{"compound": "Sr3Sc2Te2O12", "space_group": "R-3", "method": "r2SCAN", "energy of formation [eV per atom]": -2.64}
{"compound": "triclinic Ga11ZnHfAs13", "space_group": "P1, #1", "method": "HSE06", "computed band gap [eV]": 1.75}
{"compound": "spinel magnesium scandium selenide", "space_group": "Fd-3m, #227", "method": "r²SCAN+rVV10", "volume [Å³ per atom]": 24.6}
{"compound": "hexagonal GaPtFe", "space_group": "P6_3/mmc, #194", "method": "r2SCAN", "energy of formation [eV per atom]": -0.39}
{"compound": "tetragonal MnIr2Si", "space_group": "I4/mmm, #139", "method": "r2SCAN", "energy of formation [eV per atom]": -0.54}
{"compound": "CsCu2TaTe2S2", "space_group": "Ama2", "method": "r²SCAN+rVV10", "computed band gap [eV]": 1.67}
{"compound": "monoclinic Be3Li10O8", "space_group": "P2/c, #13", "system": "neutral Be vacancy", "method": "r2SCAN", "change of the net moment by a vacancy [μB]": 1.99}
{"compound": "orthorhombic CuNiTh", "space_group": "Pnma, #62", "system": "(210)-oriented surface", "method": "RPBE", "remark": "relaxed again to a volume 8% larger than its try's", "adsorption energy of N by RPBE [eV]": -1.41}
{"compound": "triclinic Al2AgF7", "space_group": "P-1, #2", "method": "r2SCAN", "density [g/cm³]": 3.91, "energy above competing phases [meV/atom]": 51, "cohesive energy [eV/atom]": 4.91}
{"compound": "monoclinic Ti4Hf2GaBiO16", "space_group": "P2, #3", "method": "r²SCAN+rVV10", "computed least direct gap [eV]": 2.25}
{"compound": "cubic NbO (niobium monoxide)", "space_group": "Pm-3m, #221", "system": "(100)-oriented surface, slab: large", "method": "r2SCAN", "adsorption energy of F by r2SCAN [eV]": -2.38}
{"compound": "orthorhombic NiV2O6 (nickel metavanadate)", "space_group": "Pmma, #51", "method": "HSE06", "energy of formation [eV per atom]": -2.19}
{"compound": "monoclinic NaSbSe2", "space_group": "C2/c, #15", "method": "DD-r²SCANH with spin-orbit coupling", "excess of the least direct gap over the band gap by DD-r2SCANH [eV]": 0.02}
{"compound": "tetragonal ordered AgSe0.5S0.5", "space_group": "I-42d, #122", "system": "(110)-oriented surface", "method": "r2SCAN", "surface energy [J/m²]": 0.09}
{"compound": "cubic Ca6GeO8", "space_group": "Fm-3m, #225", "system": "(311)-oriented surface", "method": "r2SCAN", "surface energy [J/m²]": 1.31}
{"compound": "triclinic Au2SiS3", "space_group": "P-1, #2", "system": "gap: HSE06, wavelength: 589, thickness: 500", "method": "r²SCAN+rVV10 with independent particles and HSE06's gap", "spread of the onset of absorption between polarisations [eV]": 0.25, "absorption coefficient at 589 nm [per μm]": 0.00, "limiting solar efficiency of a film 500 nm thick [%]": 1.6, "electronic permittivity by independent particles": 5.52, "Abbe number": 14.6}
{"compound": "tetragonal TaKN2", "space_group": "I-42d, #122", "method": "r2SCAN", "volume [Å³ per atom]": 18.4}
{"compound": "monoclinic SnPbK2Br2Cl4", "space_group": "P2_1/c, #14", "system": "(211)-oriented surface", "method": "r²SCAN+rVV10", "surface energy [J/m²]": 0.23}
{"compound": "monoclinic GaZn9Mg2Se12", "space_group": "Pm, #6", "method": "HSEsol", "energy of formation [eV per atom]": -0.88}
{"compound": "Cu3WAsSe3", "space_group": "Cmc21", "system": "no spin", "method": "r2SCAN", "density [g/cm³]": 6.49, "cohesive energy [eV/atom]": 4.06}
{"compound": "tetragonal V4Ag2CaO12", "space_group": "P4/nbm, #125", "method": "r²SCANh", "volume [Å³ per atom]": 14.0}
{"compound": "hexagonal PrSiC6", "space_group": "P6/mmm, #191", "method": "r²SCAN+D4", "energy of formation [eV per atom]": -0.17}
{"compound": "rhombohedral CuYSb", "space_group": "R3m, #160", "method": "r2SCAN", "net moment [μB per atom]": 0.00}
{"compound": "MnP-type platinum monogermanide", "space_group": "Pnma, #62", "system": "(011)-oriented surface", "method": "the study of adsorption in HSE06+D4 (starting from r²SCAN's structures)", "adsorption energy of H by HSE06+D4 [eV]": -0.37, "adsorption energy of CO by HSE06+D4 [eV]": -0.82, "adsorption energy of H less that of CO by HSE06+D4 [eV]": 0.45}
{"compound": "tetragonal B5AsP4", "space_group": "I-4, #82", "system": "(110)-oriented surface", "method": "r²SCAN+rVV10", "remark": "may be polar", "surface energy [J/m²]": 2.42}
{"compound": "orthorhombic CuY2KS4", "space_group": "Cmcm, #63", "method": "r²SCAN+rVV10", "energy of formation [eV per atom]": -1.95}
{"compound": "Hf2ZrSe6", "space_group": "P-31m", "method": "r²SCAN+D4", "computed band gap [eV]": 0.79}
{"compound": "CuZn3B6O13", "space_group": "Cm", "method": "r²SCAN+U", "bulk modulus [GPa]": 199}
{"compound": "triclinic Ta7AuBiLa7O32", "space_group": "P1, #1", "method": "r²SCANh", "energy of formation [eV per atom]": -3.13}
{"compound": "triclinic Mo2CaS3", "space_group": "P-1, #2", "method": "r2SCAN", "energy of formation [eV per atom]": -1.23}
{"compound": "orthorhombic BeGeN2", "space_group": "Pmc2_1, #26", "method": "HSE06", "energy of formation [eV per atom]": -0.69}
{"compound": "monoclinic Fe3MoB4", "space_group": "Pm, #6", "method": "r2SCAN", "bulk modulus [GPa]": 239}